Compound; Space group; System; Method; Remark; Result
SnSiO₄; P-3m1, no. 164; -; rigid-ion Morse (force field); -; "shear modulus (Hill average) 26.78 GPa; Young's modulus (Hill average) 73.23 GPa; elastic constant C11 120.9 GPa; elastic constant C12 64.16 GPa; elastic constant C13 70.31 GPa; elastic constant C33 201.4 GPa"
AlInSb₂; P-4m2, no. 115; -; GGA-PBE; without LO-TO splitting; top optical phonon 302 cm⁻¹
TaHf₃C₄; R-3m, no. 166; -; r2SCAN+SOC; doubtful: it includes the strain energy of another functional's geometry; energy of formation -1.1 eV per atom
tantalum disulphide; -; 2D slab, +1.2% equibiaxial in-plane strain; GGA-PBEsol; -; work function 6.0 eV
Al₄TaTi; Amm2, no. 38; -; DFT-LDA; -; density of states within about 0.2 eV of the Fermi level 0.407 states/eV per atom
AlIn₂AsSb₂; P3m1, no. 156; at 2 GPa; r2SCAN+D3(BJ); doubtful: so small a gap may close between the k-points; calculated band gap 0.0 eV
SrCaMnF6; Aea2; -; r2SCAN meta-GGA; -; net moment 0.0 μB per atom
Ti₂Zr₃Hf₃O₁₆; C2, no. 5; ε_biax = +0.5% in the (010) plane; GGA-PBE; -; "lattice constant a 11.57 Å; lattice constant b 5.054 Å; lattice constant c 10.16 Å; density 7.112 g/cm³; mean distance to the nearest neighbour 1.984 Å; shortest distance from Ti to its first shell of neighbours 1.844 Å"
SnGeSe₂; R-3m, no. 166; ε_biax = +0.5% in the (0001) plane; GGA-PBEsol; -; volume 24 Å³ per atom
Sn₂SeTe; Cm, no. 8; uniaxially strained by +1.5% along [001], zero transverse strain; GGA-PBEsol; -; "mean distance to the nearest neighbour 2.983 Å; shortest distance from Te to its first shell of neighbours 3.068 Å; longest distance from Te to its first shell of neighbours 3.284 Å"
In₄BAs₂Sb₃; R3m, no. 160; -; GGA-PBEsol; -; "density 5.721 g/cm³; mean distance to the nearest neighbour 2.569 Å; lattice constant a 4.300 Å; lattice constant c 53.58 Å; mean distance from the B site to its 4 nearest neighbours 2.489 Å"
Fe2CS; Pmc21; -; SCAN; -; net moment 0.2 μB per atom
BiSb3Se6; -; sheet; DFT-LDA; -; electron affinity 5.0 eV
NiMn; P-6m2, no. 187; -; r2SCAN meta-GGA; "not the ground state; doubtful; without LO-TO splitting"; top optical phonon 309 cm⁻¹
Si₃SnC₂; P321, no. 150; -; PET-OMat-S (machine-learned potential); -; volume 15 Å³ per atom
beta-lutetium disilicate; -; uniaxially strained by +2.4% along [100], zero transverse strain; GGA-PBEsol; -; "mean distance to the nearest neighbour 1.748 Å; shortest distance from O to its first shell of neighbours 1.641 Å; longest distance from O to its first shell of neighbours 1.650 Å"
Y₃ScO₆; P-3m1, no. 164; keeping the ScIn₃O₆ lattice; GGA-PBE; -; "mean distance to the nearest neighbour 2.150 Å; mean distance from the Y site to its first shell of neighbours 2.173 Å"
Zr2CSi; Pmmn; -; r2SCAN meta-GGA; -; longest distance from C to its first shell of neighbours 2.589 Å
Al2PSb; P3m1; -2% uniaxial strain along [11-20]; CHGNet 0.3.0 (machine-learned potential); -; lowest optical phonon at the zone centre (negative if imaginary) 63.59 cm⁻¹
NbBiCa₂O₆; Pmm2, no. 25; -; HSE06@PBE; -; calculated smallest direct gap 3.127 eV
Hg₂CdMg₂Te₅; I-4m2, no. 119; ε_biax = -1.5% in the (110) plane; DFT-LDA; -; volume 33 Å³ per atom
NiCo₇Fe₈; P4/mmm, no. 123; at 3 GPa; GGA-PBE; -; "lattice constant a 2.833 Å; lattice constant c 22.61 Å; density 8.401 g/cm³; mean distance to the nearest neighbour 2.449 Å; shortest distance from Co to its first shell of neighbours 2.438 Å; longest distance from Co to its first shell of neighbours 2.455 Å"
InMn₆O₈; R-3m, no. 166; -; r2SCAN meta-GGA; -; calculated gap between filled and empty bands at the mesh's k-points, which can be wider than the band gap (0 if under 0.1 eV) 0.00 eV
AlIn₃N₄; R3m, no. 160; keeping the In₃GaN₄ lattice; HSE06 hybrid DFT; -; calculated band gap 1.1 eV